Crystal  Case  Theory  Remark  E_seg (best site, relative to the matching site in bulk Al₃Sc, negative if bound) [eV]
Zn substituting for Al at the Σ5 (210)[001] symmetric tilt grain boundary in L12 Al3Sc  0.89 solute atoms per nm²  r²SCAN  not checked against measurements  -0.31